Task: estimate the r²SCAN+U+rVV10 result for Rb3TlMn2Br9 in P-3m1.
Answer: theoretical E_gap with SO coupling 0.00 eV

Q: What does r²SCAN give for Ga2Mg4N in I41/amd?
A: The formation energy per atom is -0.44 eV per atom.